Computed values

crystal & symmetry & functional & mean Bader basin volume (Sc) [Å³] & mean Bader basin volume (Mn) [Å³] & mean Bader basin volume (Ru) [Å³] \\
\hline
Sc2MnRu3 & P63/mmc & r²SCAN & 10.9 & 13.4 & 20.4 \\